Computed values

1. perovskite BaTiO3 with 2 Sn for Ti in 8 formula units, one quasi-random cell, stress-free: r²SCAN+rVV10 (remark: not checked against measurements) energy relative to 0.75 perovskite BaTiO3 + 0.25 perovskite BaSnO3 -4.0 meV per formula unit